First-principles data

NH3* → NH2* + H* on acac-precovered Ru(0001) (1.9 acac/nm²), 1.59 nm² cell, acac: acetylacetonate; RPBE//rev-vdW-DF2 (remark: the barrier may be too high, as the path starts above the reactants' lowest state; the clean surface's cell may differ in width); difference in gas-referenced transition-state energy between the covered and clean surfaces (covered − clean) 0.34 eV
MoO2Br2* + B* → MoO2Br* + BBr* on Mo(110) predosed to 23.2 B per nm², 1.12 nm² surface supercell; RPBE//rev-vdW-DF2 (remark: only an estimate, as no saddle converged; it binds differently on the clean surface); difference in gas-referenced transition-state energy between the covered and clean surfaces (covered − clean) 2.26 eV